At the DFT-r2SCAN level, SrMnPu2N4 (space group Cmcm) shows a formation energy of -1.23 eV per atom.
According to r²SCAN+U, TbCrO3 (space group Pnma) has an effective mass of electrons of 1.30 m₀.
According to DFT-r2SCAN, CsNp3O9 (space group P6/mmm) has a net magnetic moment μ of 0.00 Bohr magnetons per atom.
At the r²SCAN+rVV10 level, LaSnSb2 (space group P4/mmm) shows an electric field gradient Vzz at La of -4.64 ×10²¹ V/m², a lanthanum electric field gradient (EFG) asymmetry parameter of 0.00, a La quadrupolar coupling magnitude of 23.1 MHz, a frequency of the uppermost La NQR line of 4.96 MHz, an electric field gradient Vzz at Sn of 11.4 ×10²¹ V/m² and a tin electric field gradient (EFG) asymmetry parameter of 0.00.
According to r²SCAN with spin–orbit coupling, CaSiCl (space group R-3m) has a spin splitting of the valence band of 0.00 meV, a VB spin-splitting coefficient α of 0.00 eV Å, a conduction band spin-splitting energy of 0.00 meV and a conduction-band spin-splitting constant α of 0.00 eV Å.
According to DFT-r2SCAN, Y2Pt4AuGa3 (space group P-4m2) has an intraband plasma frequency of 4.17 eV, a root mean square (RMS) electron velocity on the Fermi surface of 5.53 ×10⁵ m/s, a ρ0λ product of 16.6 ×10⁻¹⁶ Ω m², a lowest free-carrier plasma energy of 3.80 eV, a largest principal plasma frequency of 4.34 eV and a best-axis ρλ of 15.0 ×10⁻¹⁶ Ω m².
According to DFT-r2SCAN, Pt2InSb (space group P-6m2) has a N(EF) of 0.36 per eV per atom.
According to DFT-r2SCAN, SrScAu (space group P4/nmm) has a N(EF) of 1.14 per eV per atom.
At the DFT-r2SCAN level, B2 ThAs shows an average Bader charge of Th of 1.54 e and an average Bader charge of As of -1.54 e.
According to r²SCAN+U, Ni3Mn2Cr(PO4)6 (space group P1) has a P–O nearest-neighbor distance of 1.49 Å, a Cr–O nearest-neighbor distance of 1.82 Å, a Ni–O nearest-neighbor distance of 1.90 Å and a Mn–O nearest-neighbor distance of 1.96 Å.
According to DFT-r2SCAN, Y8As4PSe3 (space group R-3m) has a bulk modulus of 84 GPa.
According to DFT-r2SCAN, W3Cr3B4 (space group Amm2) has a tungsten 5d occupation number per atom of 4.9, an occupied W 5d band center relative to the Fermi level of -4.16 eV, a chromium 3d occupation number per atom of 5.1, an occupied Cr 3d band center relative to the Fermi level of -2.60 eV, a boron 2p occupation number per atom of 2.6 and an occupied B 2p band center relative to the Fermi level of -4.98 eV.